Q: What does PBEsol give for the (010) surface of Pt5Ag [Cmmm] (11.8 Å film)?
A: The work function is 5.80 eV.

Task: estimate the optB86b-vdW result for the NbScSi(100) surface [P4/nmm] (9.6 Å film).
Answer: work function 3.91 eV

Q: What does r2SCAN give for a film, in (100) orientation, of CuAg$_8$ (about 9 Å thick ({731} on the underlying cubic axes), with Pd for the outermost Ag)?
A: The work function is 4.47 eV.

Task: estimate the r2SCAN result for a (11-20) film of WMoGe2 (about 10 Å thick, with Si for the outermost Ge).
Answer: work function 4.22 eV

Task: estimate the OFR2 result for the Ag$_3$Sc$_2$Mg$_2$(0001) surface [R$\bar{3}$m] (21.3 Å film).
Answer: work function 3.67 eV

Task: estimate the PBEsol result for the Ga$_3$Pd$_2$RhSc$_3$(10$\bar{1}$0) surface [P$\bar{6}$2m] (19.0 Å film).
Answer: work function 3.95 eV

Task: estimate the r2SCAN result for a (001) film of Ag2Cu3Al (about 13 Å thick (on the ordered crystal's own axes)).
Answer: work function 4.72 eV

Q: What does HSE12s give for the VWZr$_2$C$_4$(11$\bar{2}$0) surface [R3m] (4.7 Å film)?
A: The work function is 3.86 eV.